Calculated properties

Calculations on WAs2 (C2/m) with DFT (PBE) yield an average DOS within approximately ±0.2 eV of the Fermi level of 0.395 states/eV per atom.